Computed values

r2SCAN predicts that Ba3Y2O5Se [P4/mmm] has a heat of formation of -3.2 eV per atom.
r2SCAN predicts that Ba1 H5 Na2 Rb1 [C2, no. 5] has a heat of formation of -0.4 eV per atom.
r2SCAN gives B2 Mg2 Ni5 [R-3m, no. 166] a heat of formation of -0.3 eV per atom.
r2SCAN predicts that Ba4 Cd2 Pd11 [C2/m, no. 12] has a heat of formation of -0.5 eV per atom.
r2SCAN gives Hf1 Pd2 Rh1 [P4/mmm, no. 123] a heat of formation of -0.8 eV per atom.
r²SCAN+rVV10 predicts that ScTi2Sb [Cmcm] has a heat of formation of -0.6 eV per atom.
r2SCAN gives Ge2 Ir2 La1 [P4/nmm, no. 129] a heat of formation of -0.9 eV per atom.
r2SCAN predicts that Al1 Ga2 Zr1 [P4/mmm, no. 123] has a heat of formation of -0.5 eV per atom.
r2SCAN gives AcPtP [P-6m2] a heat of formation of -1.5 eV per atom.
PBE gives Pa3 Sc1 [Pm-3m, no. 221] a heat of formation of 0.1 eV per atom.
PBE gives Au5 Ba4 Cs1 [Cmcm, no. 63] a heat of formation of -0.6 eV per atom.
r2SCAN predicts that Co1 Fe2 Mn1 N4 [I-42m, no. 121] has a heat of formation of -0.1 eV per atom.